Calculated properties

Sc5Ag4Tl (P4/mmm)
functional: hybrid DFT (HSE06)
calculated band gap: 0.00 eV

CsH3Cu2S2O10 (C2/m)
functional: DFT (r2SCAN)
calculated band gap: 0.00 eV

Al5Ga3N8 (C222), uniaxial strain ε = +0.75% along [100]
functional: DD-r²SCANH
calculated band gap: 4.32 eV

FeIrPt6 (I4/mmm), +2% biaxial strain in the (001) plane
functional: DFT-PBEsol
calculated band gap: 0.00 eV

SbAl2B2As5 (R3m)
functional: hybrid DFT (HSE06)
calculated band gap: 0.00 eV

C2H8FN4O4P (Cc)
functional: HSE06+D3(BJ)
calculated band gap: 6.67 eV

CsKNa2Te2 (P4mm)
functional: DD-RSH-CAM
calculated band gap: 3.28 eV

LiLa2RuO6 (C2/m), -1.2% biaxial strain in the (001) plane
functional: hybrid DFT (HSE06)
calculated band gap: 2.23 eV

SrHfTeO6 (P312), fixed SrPtTeO6 cell
functional: hybrid DFT (HSE06)
calculated band gap: 5.14 eV

CO2 (P4_2/mnm)
functional: DSH
calculated band gap: 12.11 eV

CuCo2Al3 (I4/mmm), sheared by +2.25% between the [100] and [001] axes
functional: rev-vdW-DF2
calculated band gap: 0.00 eV

C26H16Te2 (P2_1/c)
functional: DFT (LDA)
calculated band gap: 1.90 eV

Ca4Hf3O10 (I4/mmm), fixed Sr4Hf3O10 cell
functional: PBE0
calculated band gap: 5.72 eV

α-PbO2
functional: EV93
calculated band gap: 0.00 eV
observed: PbO2 (β, P42/mnm): optical gap = 1.7 eV

Ta2Nb2Ru5 (Immm)
functional: hybrid DFT (HSE06)
calculated band gap: 0.00 eV

ScNi2TaO6 (R3)
functional: TASK
calculated band gap: 2.26 eV

CrPt4Ni3 (I4/mmm), uniaxial strain ∥ [001]: -3.6%, transverse dimensions constant
functional: HISS
calculated band gap: 0.00 eV

Sc6ZnS2 (P-62c)
functional: DFT-PBEsol
calculated band gap: 0.00 eV

FeF2 (I4/mmm)
functional: PBEsol+SOC
calculated band gap: 0.00 eV

PdTeO3 (P2_1/m)
functional: GW (G0W0 from r²SCAN)
calculated band gap: 1.76 eV

Zr3O (P6_322)
functional: MN12-SX
calculated band gap: 0.00 eV

Hf4NiAs (P4/mcc)
functional: hybrid DFT (HSE06)
calculated band gap: 0.00 eV

Ni3AuSn2 (P6/mmm), ordered P6/mmm structure with 67% unlike-atom pairs
functional: M06-SX
calculated band gap: 0.00 eV

Pd3Sb (Pm-3m)
functional: hybrid DFT (HSE06)
calculated band gap: 0.00 eV

K2SnAs2 (Ibam), uniaxial strain ε = -1.6% along [010]
functional: DFT (r2SCAN)
calculated band gap: 1.32 eV

In3GaP2As2 (Cmm2)
functional: DFT-PBEsol
calculated band gap: 0.19 eV

CCl3F3Sn (C2/m)
functional: B3PW91
calculated band gap: 5.74 eV

TaMoNiAl (F-43m), uniaxial strain ε = +1.5% along [001]
functional: SOGGA
calculated band gap: 0.00 eV

NaLi3O4 (P1), Cm ordered phase
functional: TASK
remark: doubtful: the cells may differ in a second way, such as a distortion that only some of them made, so their differences needn't come from the stated change
calculated band gap: 3.44 eV

Hg5S2Se2Te (C2/m)
functional: DFT-PBEsol
calculated band gap: 0.00 eV

VFeIrNi (Pmmm), +0.5% biaxial strain in the (001) plane
functional: optB86b-vdW
remark: doubtful
calculated band gap: 0.00 eV

TaTiWMo5 (I4mm)
functional: optPBE-vdW
calculated band gap: 0.00 eV